- SbAs2 [C2/m, monoclinic]: r2SCAN+rVV10 E_exfol 19.6 meV/Å², energy per atom required to isolate a layer from the bulk 132 meV per atom, exfoliation energy without layer relaxation 31.0 meV/Å², single-layer ionization energy (IE) 4.79 eV
- FeSbS [P2_1/c, monoclinic], substitutional O on the S site: r2SCAN with HSE06 band edges unpaired electron count at charge +2 2, unpaired electron count at charge +1 1, unpaired electron count at charge 0 0.00, unpaired electron count at charge -1 1
- Gd11Y5O24 [C2], (001) surface, ending in GdO2 over O, 2 Y, O, GdO2, GdO3 and GdY, from the bulk band edges: HSE06 electron affinity χ 0.53 eV
- (101) AuSb2F12 surface [P-1, triclinic], 2 F termination above F, from the bulk band edges: HSE06 electron affinity χ 7.03 eV
- SrSc2F8 [C2/m], Mg on Sc's site: r2SCAN with HSE06 band edges unpaired electron count at charge 0 1, unpaired electron count at charge -1 0.00
- (111) CoPt7 surface [Fm-3m, cubic], CoPt3 termination above 4 Pt: r2SCAN work function φ 5.49 eV
- olivine-type MgAl2S4, Al self-interstitial: r2SCAN with HSE06 band edges (remark: further charges may be stable) (+/3+) transition level above the valence band 2.30 eV, (+/3+) transition level below the conduction band 1.76 eV
- (10-11) Zr4C2TeSe surface [P-6m2, hexagonal], Zr termination above C: r2SCAN work function φ 3.14 eV
- Sc6As2S [C2/m]: r2SCAN d_NN(Sc–S) 2.50 Å, d_NN(Sc–As) 2.79 Å
- (010) rossite CaV2O6·4H2O surface, H termination above O (out of OH), H (out of OH), H and O, from the bulk band edges: HSE06 VBM depth below vacuum 7.51 eV
- (10-11) α-Sr3(PO4)2 surface [R-3m, rhombohedral], a half layer of Sr termination above Sr and O, from the bulk band edges: HSE06 VBM depth below vacuum 5.56 eV
- (11-1) MnOF2 surface [P2_1/c, monoclinic], F termination above F and MnF: r2SCAN F surface-atom displacement along the outward normal, referenced to the slab center -0.03 Å
- zinc-blende GeSi, substitutional Pt on the Ge site: r2SCAN with HSE06 band edges (0/+) donor level above the valence band 0.08 eV, (0/+) donor level below the conduction band 1.02 eV, (−/0) acceptor level above the valence band 0.75 eV, (−/0) acceptor level below the conduction band 0.35 eV, (2−/−) double acceptor level above the valence band 1.07 eV, (2−/−) double acceptor level below the conduction band 0.03 eV
- orthorhombic YF3 [Pnma, orthorhombic], substitutional Ca on the Y site, growth conditions giving the lowest defect formation energy: r2SCAN with HSE06 band edges (remark: further charges may be stable) defect formation energy E^f for a mid-gap Fermi level -1.81 eV
- (110) TiGeO4 surface [Cmmm, orthorhombic], O termination above Ti, from the bulk band edges: HSE06 electron affinity χ 5.95 eV
- Y4Mo4O11 [Pbam], (010) surface, ending in Y over Y and 4 O, from the bulk band edges: r2SCAN+U electron affinity χ 0.49 eV
- AlGeI [Cmcm]: r2SCAN+rVV10 layer thickness z_max − z_min from atomic coordinates 7.54 Å, bulk interlayer spacing 10.58 Å, closest atomic contact between neighboring layers 4.23 Å
- (110) CaF2 surface [Fm-3m, cubic], CaF2 termination above CaF2, from the bulk band edges: r2SCAN electron affinity χ -0.41 eV
- K2NiF4-type Rb2MgF4 [I4/mmm], (100) surface, ending in Rb2MgF4 over Rb2MgF4: r2SCAN occupied surface-state level above the bulk VBM 0.64 eV, average surface stress (f_xx + f_yy)/2 (positive in tension) 0.8 N/m
- (110) TiSb2 surface [I4/mcm, tetragonal], 2 Sb termination above Sb: r2SCAN work function φ 4.94 eV
- (10-10) FeCoAs surface [P-62m, hexagonal], Fe termination above As: r2SCAN work function φ 4.42 eV
- (010) MoCr2C surface [Cmcm, orthorhombic], C termination above 2 Cr: r2SCAN surface energy σ 2.80 J/m^2
- Mg(VxCr1−x)2O4 (x = 0.75) [I4_1/a, tetragonal], random substitutional alloy: r2SCAN+U average magnitude of the local Cr spin moment (atomic spheres) 2.42 Bohr magnetons, average magnitude of the local V spin moment (atomic spheres) 1.51 Bohr magnetons
- NbxAl1−xB2 (x = 0.5) [P6/mmm, hexagonal], random substitutional alloy: r2SCAN average niobium–boron nearest-neighbour (NN) separation 2.44 Å, average aluminum–boron nearest-neighbour (NN) separation 2.41 Å
- BaZrN2 [P4/nmm, tetragonal], vacancy on the Zr sublattice, growth conditions giving the lowest defect formation energy: r2SCAN with HSE06 band edges (remark: further charges may be stable) formation energy in the -4 charge state with the Fermi level at the valence band maximum 10.44 eV
- chalcopyrite MgGeP2, Ge-on-Mg antisite defect: r2SCAN with HSE06 band edges emission bandwidth at 300 K for electron capture by a center of charge +2 0.29 eV
- YMn2SiN [Cmcm, orthorhombic], neutral vacancy on the Mn sublattice, in the manganese-rich limit: r2SCAN ΔE_f 2.04 eV
- (10-11) ScFe6Ge4 surface [R-3m, rhombohedral], a half layer of Sc termination above FeGe: r2SCAN surface energy σ 1.51 J/m^2
- post-titanite CaGe2O5, H interstitial: DD-RSH-CAM (−/+) transition level above the valence band 5.22 eV, (−/+) transition level below the conduction band 1.22 eV
- RbBSe3 [P2_1/c, monoclinic], substitutional Br on the Se site, site 4e, (x, y, z) = (0.04, 0.69, 0.86), μ limit with the lowest defect E_form: r2SCAN+rVV10 with HSE06 band edges formation energy in the +1 charge state with the Fermi level at the valence band maximum 0.71 eV, formation energy in the 0 charge state with the Fermi level at the valence band maximum 1.50 eV, formation energy in the -1 charge state with the Fermi level at the valence band maximum 2.87 eV
- (110) half-Heusler HfIrSb surface [F-43m, cubic], HfIrSb termination above HfIrSb, from the bulk band edges: r2SCAN VBM depth below vacuum 4.37 eV
- polar orthorhombic HfO2 [Pca2_1, orthorhombic], N–H complex (N(O)–H(i)): HSE06 total magnetic moment in charge state +4 0 Bohr magnetons, total magnetic moment in charge state +2 0 Bohr magnetons, total magnetic moment in charge state 0 0 Bohr magnetons, total magnetic moment in charge state -2 0 Bohr magnetons